formula, system, method, remark, quadrupole coupling C_Q of ¹⁷O [MHz], field-gradient asymmetry η
a-InGaZnO4 (cooling rate 270 K/ps), "O atom (neighbours Ga at 1.83 Å (which has 4 O), Zn at 1.83 Å (3 O), Zn at 1.94 Å (4 O); 2.72 Å from the defect) at an O vacancy holding one H (charge -1; as H on metal; the missing O was bonded to 1 In, 1 Ga and 2 Zn; nearest metals Ga at 1.9 Å, Zn at 2.4 Å, Zn at 2.5 Å, In at 2.9 Å and Ga at 3.4 Å)", DFT (r2SCAN), "such values missed their lab check; a learned potential made the glass; it may ionize in a larger cell; metals trap two of the electrons, and in HSE06 such forms are almost never as stable as charge +1", 4.31, 0.48